formula; symmetry; theory; result
RuOF; P42/m, tetragonal; r²SCAN; "m*_DOS (electrons) 8.4 m_0; effective conduction band density of states (300 K) 6.1e+20 per cm³; ΔE to next CB (same spin) 0.00 eV; effective mass of holes 4.5 m_0; valence-band density-of-states effective mass 9.1 m_0; VB effective density of states at 300 K 6.9e+20 per cm³"
Ra2LuNbO6; Fm-3m, cubic; r²SCAN; "m*_DOS (electrons) 3.4 m_0; effective conduction band density of states (300 K) 1.6e+20 per cm³; energy separation to the next conduction band 0.00 eV; effective mass of holes 2.1 m_0; valence-band density-of-states effective mass 6.2 m_0; VB effective density of states at 300 K 3.9e+20 per cm³"
Cs3UF6; C2/m, monoclinic; r²SCAN+U; "m*_DOS (electrons) 0.32 m_0; effective conduction band density of states (300 K) 4.6e+18 per cm³; ΔE to next CB (same spin) 1.59 eV; ΔE from CBM to opposite-spin CBM 0.08 eV; valence-band density-of-states effective mass 40 m_0; VB effective density of states at 300 K 6.3e+21 per cm³"
Rb3Tl3PuBr8; R-3m, rhombohedral; r²SCAN+rVV10; "m*_DOS (electrons) 0.44 m_0; effective conduction band density of states (300 K) 7.3e+18 per cm³; ΔE to next CB (same spin) 0.29 eV; ΔE from CBM to opposite-spin CBM 0.05 eV; valence-band density-of-states effective mass 19 m_0; VB effective density of states at 300 K 2e+21 per cm³"
C8H4N16O2; P21/c, monoclinic; r²SCAN+rVV10; "m*_DOS (electrons) 13 m_0; effective conduction band density of states (300 K) 1.2e+21 per cm³; energy separation to the next conduction band 0.00 eV; effective mass of holes 8.3 m_0; valence-band density-of-states effective mass 8.6 m_0; VB effective density of states at 300 K 6.4e+20 per cm³"
Li2PuF8; C2/m, monoclinic; r²SCAN; "m*_DOS (electrons) 11 m_0; effective conduction band density of states (300 K) 9.2e+20 per cm³; ΔE to next CB (same spin) 0.32 eV; ΔE from CBM to opposite-spin CBM 1.40 eV; effective mass of holes 7.8 m_0; valence-band density-of-states effective mass 4.6 m_0"
C22H28CoN2O10; P-1, triclinic; r²SCAN+rVV10; "m*_DOS (electrons) 8.0 m_0; effective conduction band density of states (300 K) 5.7e+20 per cm³; ΔE to next CB (same spin) 0.21 eV; ΔE from CBM to opposite-spin CBM 0.00 eV; effective mass of holes 37 m_0; valence-band density-of-states effective mass 8.3 m_0"
Ca2AuO2Cl; R-3m, rhombohedral; r²SCAN; "m*_DOS (electrons) 2.2 m_0; effective conduction band density of states (300 K) 8.5e+19 per cm³; energy separation to the next conduction band 1.93 eV; effective mass of holes 12 m_0; valence-band density-of-states effective mass 21 m_0; VB effective density of states at 300 K 2.4e+21 per cm³"
NaNpH2Cl8; P-1; r²SCAN+rVV10; "m*_DOS (electrons) 7.0 m_0; effective conduction band density of states (300 K) 4.7e+20 per cm³; ΔE to next CB (same spin) 0.02 eV; ΔE from CBM to opposite-spin CBM 0.70 eV; effective mass of holes 12 m_0; valence-band density-of-states effective mass 6.9 m_0"
LiMn2(PO4)2·2H2O; P1; r²SCAN+U; "m*_DOS (electrons) 11 m_0; effective conduction band density of states (300 K) 9.3e+20 per cm³; ΔE to next CB (same spin) 2.00 eV; effective mass of holes 43 m_0; valence-band density-of-states effective mass 19 m_0; VB effective density of states at 300 K 2.1e+21 per cm³"
Li3US4; I4/mmm, tetragonal; r²SCAN; "m*_DOS (electrons) 7.3 m_0; effective conduction band density of states (300 K) 4.9e+20 per cm³; ΔE to next CB (same spin) 0.00 eV; valence-band density-of-states effective mass 36 m_0; VB effective density of states at 300 K 5.3e+21 per cm³; spacing between the uppermost valence band and the next one of like spin 0.09 eV"
grossite (calcium dialuminate); -; r²SCAN; "m*_DOS (electrons) 0.46 m_0; effective conduction band density of states (300 K) 7.8e+18 per cm³; energy separation to the next conduction band 2.17 eV; effective mass of holes 5.6 m_0; valence-band density-of-states effective mass 7.3 m_0; VB effective density of states at 300 K 5e+20 per cm³"